Simulation summary

We ran PBE0-D3(BJ)/SMD//B3LYP-D4 on the cleavage of the Sc–O bond by H$_{3}$PO$_{4}$ in water for the ScF$_{2}$(H$_{2}$O)-OSc(OH)$_{2}$(H$_{2}$O) cluster model of Sc$_{2}$O$_{3}$ (extra explicit waters: 3, etchant: 1 M, path: new group binds to the metal first) (remark: this method missed its lab check; in ωB97M-V/SMD it lies below a neighboring minimum, so is no barrier from that side; includes the metal's uptake of water; the metal may hold too few waters; forms with a further bridge, which can be much lower, were left out) and found that its ΔG‡(TS2, H transfer) measured from the separated reactants at 25 °C is -108.5 kJ/mol.

When a Ga atom (bonded to 4 O; 3.92 Å from the defect) at an O vacancy holding one H (charge -1; as H on metal; the missing O was bonded to 3 In and 1 Ga; nearest metals Ga at 1.5 Å, In at 2.4 Å, In at 2.4 Å, In at 2.5 Å and Ga at 3.6 Å) in a-In-Ga-O (cation ratio In:Ga = 1:1) is calculated with HSE06 on r²SCAN geometries (remark: such values missed their lab check; a learned potential made the glass; it may ionize in a larger cell; metals trap two of the electrons, and in HSE06 such forms are almost never as stable as charge +1), the C_Q (e²qQ/h) of ⁷¹Ga is 18.8 MHz.